First-principles data

DD-PBE0 on HSE06 geometries run on polar orthorhombic HfO₂ (Pca2₁), O–Si defect pair (Oᵢ–Si_{Hf}), charge +1, spin 1/2, about C1 symmetry, nucleus: Hf with 7 O at 2.02 to 2.26 Å, 3.11 Å from the atom with the most spin (remark: the electron may be partly the host's own) finished: local spin population from Voronoi analysis = 0.009 electrons
DD-PBE0 on HSE06 geometries run on 4H-CSi, S–Ga defect pair (S_{C}–Ga_{Si}), 4H polytype, charge 0, spin 1/2, on the hexagonal site of C and the hexagonal site of Si, about C1 symmetry, nucleus: Si with 3 C at 1.84 Å and 1 S at 2.17 Å, 3.62 Å from the atom with the most spin (remark: may not be the lowest state of this charge; the cell is far too small for this state; sensitive to the k-mesh) finished: local spin population from Voronoi analysis = 0.073 electrons